Calculated properties

Compound	Symmetry	System	Method	Remark	Highest zone-center phonon [cm⁻¹]
MgZn2O3	P-3m1	at 9 GPa	PBE+D4	without LO-TO splitting	589
MgCdTe₂	P4/mmm	ε_[001] = -1%, uniaxial	PET-OMAD-S (machine-learned potential)	without LO-TO splitting	179
NbV3O8	Cmmm	-	SevenNet-l3i5 (machine-learned potential)	without LO-TO splitting	768
HfSc₃N₄	Pm3̄m	-	PET-OMAD-S (machine-learned potential)	without LO-TO splitting	544